DFT results

| compound | space group | method | remark | formation enthalpy [eV/atom] | experiment |
|---|---|---|---|---|---|
| Lu2CdS4 | #227 | DFT (PBE) | - | -1.7 | - |
| SnHfS2Se2 | #10 | rev-vdW-DF2 | - | -0.9 | - |
| Li4BaN2 | #141 | DFT (PBE) | doubtful: it includes the strain energy of another functional's geometry | -0.4 | - |
| HfTi2GeO8 | #10 | MACE-MPA-0+D3(BJ) (machine-learned potential) | - | -3.0 | - |
| Ga5P2As3 | #8 | PET-OMat-S (machine-learned potential) | - | -0.4 | - |
| Mg2HgZnO4 | #123 | r²SCAN+rVV10 | doubtful: it includes the strain energy of another functional's geometry | -1.8 | - |
| Ni5Ge2Si3 | #123 | DFT (PBE) | doubtful: it includes the strain energy of another functional's geometry | -0.2 | - |
| HfMo5N6 | P-31m | DFT (PBE) | doubtful | -0.5 | - |
| Sr2HfTiO6 | #25 | DFT (PBE) | - | -3.3 | - |
| Ga4AlAs5 | #160 | LAK | doubtful: it includes the strain energy of another functional's geometry | -0.5 | - |
| CsAu3O2 | #164 | DFT (PBEsol) | - | -0.4 | - |
| Y2ScAlO6 | #148 | DFT (PBEsol) | - | -3.5 | - |
| NaO3I | #198 | revPBE | doubtful: it includes the strain energy of another functional's geometry | -0.7 | NaO3I (Pnma): formation enthalpy -482 kJ/mol, or -0.999 eV/atom (298 K) |
| Ba2YPaO6 | Fm-3m | DFT (PBEsol) | - | -3.4 | - |
| AlB2N3 | C2/m | DFT-LDA | doubtful: it includes the strain energy of another functional's geometry | -1.2 | - |
| CoPtCu2 | Cmmm | RPBE | doubtful: it includes the strain energy of another functional's geometry | 0.1 | - |